Simulation summary

DFT (PBEsol) predicts that RuB2 (Pmmn) (+1% biaxial strain in the (010) plane) (remark: doubtful: the differences between the cells may be largely numerical noise or rounding) has a direction-averaged ωp of 3.588 eV and a bulk resistivity × MFP, directional mean of 18.36 10⁻¹⁶ Ω m².
DFT (PBEsol) gives Al5P2As3 (I-4m2) (at 3 GPa) a lowest ω_opt(Γ) (< 0 if imaginary) of 72.30 cm^-1, an average ε∞ of 8.890 and an isotropically averaged refractive index n(λ → ∞) of 2.982.